Calculated properties

[r2SCAN] W3Zr2Si (space group P4_332), (210) face: workfunction = 4.0 eV
[r2SCAN] Co2ErB2 (space group I4/mmm), (105) face, spin polarization neglected: workfunction = 3.4 eV
[PBEsol] CoTaSi (space group Pnma), (210) face, spin polarization neglected: workfunction = 4.7 eV
[r2SCAN+rVV10] Al2Sc6O (space group Fm-3m), (111) face: workfunction = 3.9 eV
[r2SCAN] AlNi4Ho (space group Cmmm), (221) face, spin polarization neglected: workfunction = 3.9 eV
[r2SCAN] Sc3P (space group Pnma), (021) face: workfunction = 3.2 eV
[r2SCAN] CsCl-type PdMg (space group Pm-3m), (211) face: workfunction = 3.9 eV
[r2SCAN] NiCo (space group Pmma), (011) face: workfunction = 4.8 eV
[r2SCAN] Zr3P (space group P4_2/n), (211) face: workfunction = 3.8 eV
[r2SCAN] Zr2Ta2GaB6 (space group Cmmm), (010) surface: workfunction = 4.3 eV
[r2SCAN] Ga4Hf8N (space group P4/mmm), (112) face: workfunction = 3.8 eV
[r2SCAN] Pd4P (space group Cmmm), (110) face: workfunction = 4.5 eV
[r2SCAN] NbV2W7 (space group P2/m), (103) surface: workfunction = 4.8 eV
[PBEsol] PtIr2Er (space group P4/mmm), (201) face: workfunction = 4.3 eV
[r2SCAN] Hf6Al2O (space group Fm-3m), (110) surface: workfunction = 3.5 eV
[r2SCAN] MgZr3O (space group Pm-3m), (111) surface: workfunction = 4.2 eV